Calculated properties

## CrFe14Si [Cmmm]
r2SCAN+DMFT at 600 K with a fixed double counting, paramagnetic, with an assumed rate for phonons results
electrical resistivity at 600 K from dynamical mean-field theory: 88 uOhm cm
DMFT thermopower in the paramagnetic state at 600 K: -4 μV K⁻¹

## Ni9Mn2Nb [P4/mmm]
r2SCAN+DMFT at 600 K with a fixed double counting, paramagnetic, with an assumed rate for phonons results
electrical resistivity at 600 K from dynamical mean-field theory: 128 uOhm cm
thermopower at 600 K from DMFT: 18.9 μV K⁻¹

## Al2MnSi [P6_3/mmc]
r2SCAN+DMFT at 600 K with a fixed double counting, paramagnetic, with an assumed rate for phonons results
remark: with mostly assumed scattering
electrical resistivity at 600 K from dynamical mean-field theory: 53 uOhm cm
thermopower at 600 K from DMFT: -19.6 μV K⁻¹

## Mn2W3 [P4/mmm], double counting: fixed, bands: r2scan, kelvin: 600
r2SCAN+DMFT at 600 K with a fixed double counting, paramagnetic, with an assumed rate for phonons results
remark: with mostly assumed scattering
electrical resistivity at 600 K from dynamical mean-field theory: 32.5 uOhm cm
DMFT thermopower in the paramagnetic state at 600 K: 14 μV K⁻¹

## CoOs3 [Pmmm]
r2SCAN+DMFT at 600 K with a fixed double counting, paramagnetic, with an assumed rate for phonons results
remark: with mostly assumed scattering
electrical resistivity at 600 K from dynamical mean-field theory: 31 uOhm cm
thermopower at 600 K from DMFT: -4.9 μV K⁻¹

## Ni12Mn3Ta [Im-3m], double counting: fixed, bands: r2scan, kelvin: 600
r2SCAN+DMFT at 600 K with a fixed double counting, paramagnetic, with an assumed rate for phonons results
electrical resistivity at 600 K from dynamical mean-field theory: 105 uOhm cm

## FeMn7 [Im-3m]
r2SCAN+DMFT at 600 K with a fixed double counting, paramagnetic, with an assumed rate for phonons results
electrical resistivity at 600 K from dynamical mean-field theory: 107 uOhm cm
thermopower at 600 K from DMFT: -3.7 μV K⁻¹

## RuCuO4 [Cmmm], double counting: following, bands: r2scan, kelvin: 600
r2SCAN+DMFT at 600 K, paramagnetic, with an assumed rate for phonons results
remark: with mostly assumed scattering
electrical resistivity at 600 K from dynamical mean-field theory: 66 uOhm cm
thermopower at 600 K from DMFT: 2.7 μV K⁻¹

## Ga2Fe3Mn [C2/c]
r2SCAN+DMFT at 600 K with a fixed double counting, paramagnetic, with an assumed rate for phonons results
electrical resistivity at 600 K from dynamical mean-field theory: 141 uOhm cm
thermopower at 600 K from DMFT: -2.4 μV K⁻¹

## Co4Mn3Si [I4/mmm]
r2SCAN+DMFT at 600 K with a fixed double counting, paramagnetic, with an assumed rate for phonons results
electrical resistivity at 600 K from dynamical mean-field theory: 172 uOhm cm
thermopower at 600 K from DMFT: 10.9 μV K⁻¹

## Ir2Zr3Dy [Fd-3m], double counting: fixed, bands: r2scan, kelvin: 600
r2SCAN+DMFT at 600 K with a fixed double counting, paramagnetic, with an assumed rate for phonons results
remark: with mostly assumed scattering
electrical resistivity at 600 K from dynamical mean-field theory: 101 uOhm cm
thermopower at 600 K from DMFT: 21.4 μV K⁻¹

## Nd2CoOs3 [R-3m]
r2SCAN+DMFT at 600 K with a fixed double counting, paramagnetic, with an assumed rate for phonons results
remark: with mostly assumed scattering
electrical resistivity at 600 K from dynamical mean-field theory: 54 uOhm cm
thermopower at 600 K from DMFT: -11.4 μV K⁻¹

## Mn2YB6 [Immm]
r2SCAN+DMFT at 600 K with a fixed double counting, paramagnetic, with an assumed rate for phonons results
remark: with mostly assumed scattering
electrical resistivity at 600 K from dynamical mean-field theory: 88 uOhm cm

## Mn4Dy3CaSi4 [P4mm]
r2SCAN+DMFT at 600 K with a fixed double counting, paramagnetic, with an assumed rate for phonons results
electrical resistivity at 600 K from dynamical mean-field theory: 252 uOhm cm
thermopower at 600 K from DMFT: -5.5 μV K⁻¹

## Fe2Mn5 [C2/c]
r2SCAN+DMFT at 600 K with a fixed double counting, paramagnetic, with an assumed rate for phonons results
electrical resistivity at 600 K from dynamical mean-field theory: 100 uOhm cm
DMFT thermopower in the paramagnetic state at 600 K: 0.0 μV K⁻¹

## GaFe [R-3m]
r2SCAN+DMFT at 600 K with a fixed double counting, paramagnetic, with an assumed rate for phonons results
electrical resistivity at 600 K from dynamical mean-field theory: 191 uOhm cm
DMFT thermopower in the paramagnetic state at 600 K: -6 μV K⁻¹